Calculated properties

HSE06 on r2SCAN+rVV10 geometries predicts that iron-doped ZrO2, antipolar orthorhombic phase (Pbca), 12.5% of cation sites doped, 3.12% of oxygen sites vacant as compensation (zero stress, one Zr28Fe4O62 special quasirandom structure (SQS)) (remark: not checked against measurements) has an energy relative to the polar orthorhombic Pca2_1 phase of 17.5 meV per formula unit.
G0W0 from r2SCAN + r2SCAN relaxation energies predicts that a Ta_{Hf} center in HZO (HfZrO4) [Cmmm, orthorhombic] (remark: spin-orbit coupling matters here, and is left out; less sure for a partly filled d or f shell; the carriers may be the host's own; a charge may not be stable; the host's gap may be too narrow; not converged with the cell's size; not checked against measurements) has a (2−/3−) thermodynamic transition level above the valence band edge of 5.15 eV.
r2SCAN+rVV10//rev-vdW-DF2 predicts that N2 on the Si-terminated (111) surface of C54-phase TiSi2 (remark: the same calculation in rev-vdW-DF2 missed its lab check on binding energies) has an adsorption Gibbs free energy ΔG_ads(T, p) at T = 200 °C and p = 10 Pa, harmonic approximation of 0.77 eV, an adsorption Gibbs free energy ΔG_ads(T, p) at T = 300 °C and p = 10 Pa, harmonic approximation of 0.99 eV and an adsorption Gibbs free energy ΔG_ads(T, p) at T = 400 °C and p = 10 Pa, harmonic approximation of 1.21 eV.
PBE0-D3(BJ)//ωB97X-D3(BJ) predicts that the gas-phase ion-pair formation e⁻ + ZnH(OSiMe3) → Zn(OSiMe3)⁺ (rearranged) + H⁻ + e⁻ (remark: not checked against measurements) has a thermodynamic threshold (T = 0 K) of 8.87 eV.